We ran r2SCAN on Nb₂O [P3̄1m] and found that its net magnetization is 0.00 Bohr magnetons per atom.
When HfPtGa [P6̄2c] is calculated with r2SCAN, the net magnetization is 0.00 Bohr magnetons per atom.
We ran r2SCAN on HfW₂B₃ [Pnma] and found that its net magnetization is 0.00 Bohr magnetons per atom.
We ran r²SCAN+D4 on LuSeCl [Pmmn] and found that its net magnetization is 0.00 Bohr magnetons per atom.
When Sr₄(CN₂)N₂ [Pnma] is calculated with r²SCAN+rVV10, the net magnetization is 0.00 Bohr magnetons per atom.
When lithium gallium telluride [P4̄m2] is calculated with r²SCAN+rVV10, the net magnetization is 0.00 Bohr magnetons per atom.
When Sc₂HfO₅ [Cmcm] is calculated with r2SCAN, the net magnetization is 0.00 Bohr magnetons per atom.
We ran r²SCAN+rVV10 on GeSb2Te [R3m] and found that its net magnetization is 0.00 Bohr magnetons per atom.